First-principles data

[r2SCAN+rVV10] Pt(MeCp)Me3 adsorbed on bare monoclinic HfO2(-111), coverage 0.76 × 10¹⁴ cm⁻², molecular state: shortest bond from adsorbate C to surface Hf = 2.89 Å, largest change in Pt-C bond length on adsorption = -0.033 Å, largest change in C-H bond length on adsorption = 0.011 Å